With LDA, we obtain for ZrWC (space group Pm) a DOS within ~0.4 eV of EF of 0.467 states/eV per atom.

With SevenNet-0 (machine-learned potential), we obtain for FeCoGa2 (space group Pmc21) a bulk modulus B0 of 104 GPa.

Calculations on InSc₇N₈ (space group R3̄m) ([0001], [11̄00] shear strain component = +1.12%) with PBE yield a strain energy of 0.560 meV atom⁻¹ and a shear stress component of 1.372 GPa.

With HSE06@PBE, we obtain for Pb2BiTaO6 (space group Amm2) (+2.4% biaxial strain in the (001) plane, other dimensions held) a calculated lowest direct bandgap of 3.111 eV.

Calculations on PdCo₃B₂ (space group Fmm2) (AFM, alternating (100) planes) with PBE (remark: doubtful: it includes the strain energy of another functional's geometry) yield an E − E(FM start) of 60.44 meV per Co atom.

Calculations on Ni₄PtCoFe₂ (space group Pmmm) with EAM (force field) yield a bulk modulus B0 of 173 GPa.

With PBE, we obtain for CoLaP₃ (space group C2/m) (remark: doubtful: it includes the strain energy of another functional's geometry) an E_form of -0.51 eV per atom.

With PBE, we obtain for Cd₂CaS₃ (space group Cmmm) a DOS within ~0.2 eV of EF of 0.169 states/eV per atom.